Crystal & Space group & Method & Result \\
\hline
trigonal InGa$_{2}$F$_{9}$ (indium gallium fluoride) & P321, trigonal & DFT (r2SCAN) & per-atom electron population of the occupied In(5s) states 0.4; centroid of the occupied In 5s PDOS (E$_{VBM}$ = 0) -4.29 eV; per-atom electron population of the occupied In(5p) states 0.5; centroid of the occupied In 5p PDOS (E$_{VBM}$ = 0) -2.49 eV; per-atom electron population of the occupied Ga(4s) states 0.4; centroid of the occupied Ga 4s PDOS (E$_{VBM}$ = 0) -5.11 eV \\
monoclinic Cd$_{2}$Si$_{2}$As$_{3}$P & C2, monoclinic & DFT (r2SCAN) & electron effective mass m* 0.20 m₀ \\
tetragonal SrIr$_{4}$Sn$_{6}$ intermetallic & I-42m, tetragonal & DFT (r2SCAN) & plasma frequency 2.95 eV; RMS Fermi velocity 6.15 ×10⁵ m/s; electrical resistivity times electron MFP 36.7 ×10⁻¹⁶ Ω m²; smallest intraband plasma frequency 1.62 eV; ħω_p (max) 3.43 eV; resistivity × MFP along the best axis 28.2 ×10⁻¹⁶ Ω m² \\
C12H6N18ORb2 & C2/c & r2SCAN+rVV10 & bulk modulus B 20 GPa \\